Calculated properties

Crystal & Space group & Method & Remark & Bulk modulus B [GPa] \\
\hline
Ca3Hg2Ga & P4/mmm & r2SCAN meta-GGA & - & 42 \\
Ru3RhAl4 & Cmmm, No. 65 & PET-OMat-S (machine-learned potential) & - & 194 \\
ordered Hf0.5Ti0.5RuO4 & Cmmm, No. 65 & DFT (PBEsol) & - & 241 \\
Sr2CN2O & R-3m, No. 166 & DFT (PBEsol) & - & 75 \\
SrNb2Ir2 & I4/mmm, No. 139 & DFT (PBEsol) & - & 147 \\
Mg2Cd4SeS3Te2 & P1, No. 1 & PET-OMAD-S (machine-learned potential) & - & 49 \\
SrNi & P63/mmc & HSE06 hybrid DFT & - & 41 \\
MgSiAsP & I212121, No. 24 & DFT (PBEsol) & - & 69 \\
Sc2InN & P63/mmc & PET-OMat-S (machine-learned potential) & - & 85 \\
BaRhAl6 & P4/mmm & PET-OMAD-S (machine-learned potential) & - & 70 \\
CdSn3S4 & P4/mmm, No. 123 & DFT (PBEsol) & - & 63 \\
BaScGeF & P4/nmm, No. 129 & SevenNet-0 (machine-learned potential) & - & 57 \\
W3Ta4Mo5 & Imm2 & PET-OMAD-S (machine-learned potential) & - & 242 \\
RuPdGa2 & Fm-3m, No. 225 & MACE-MPA-0 (machine-learned potential) & - & 178 \\
InGa2AlSb4 & P3m1 & DFT (PBEsol) & - & 48 \\
YCu2GeSi & I4mm, No. 107 & PET-OMat-S (machine-learned potential) & - & 108 \\
HfV4W & F-43m, No. 216 & MACE-MPA-0 (machine-learned potential) & - & 205 \\
Li2Ba2BiAs & P-6m2, No. 187 & DFT (PBEsol) & - & 34 \\
Ag2In3Sn & Fmm2, No. 42 & DFT (PBEsol) & - & 67 \\
WTiGeSi3 & P4/mmm & PET-OMAD-S (machine-learned potential) & - & 163 \\
SrCuCl4 & I4/mcm & DFT (PBEsol) & not the ground state & 39 \\
ordered In0.2Al0.8P & Imm2, No. 44 & DFT (PBEsol) & - & 83 \\
Ga4SnAs2Se & I-42m & DFT (PBEsol) & - & 57 \\
KAgH3 & I4/mmm & DFT (PBEsol) & - & 19 \\
ordered NaSe0.5S0.5 & P63mc, No. 186 & PET-OMat-S (machine-learned potential) & - & 23 \\
NiPdGaAl & F-43m, No. 216 & SevenNet-l3i5 (machine-learned potential) & - & 141 \\
MoNb2Ru3 & P4/mmm, No. 123 & DFT (PBEsol) & - & 264 \\
K2AuCuTe2 & P-6m2 & DFT (PBEsol) & - & 32 \\
ordered Ta0.5Nb0.5Pd5 & C2/m, No. 12 & PET-OMat-S (machine-learned potential) & - & 175 \\
Nb2Fe & I4/mcm, No. 140 & MACE-MPA-0 (machine-learned potential) & - & 188 \\
Pt3Zn2Sb & P-3m1, No. 164 & DFT (PBEsol) & - & 145 \\
Be3Zn2Se2Te3 & R3m & PET-OMat-S (machine-learned potential) & - & 55 \\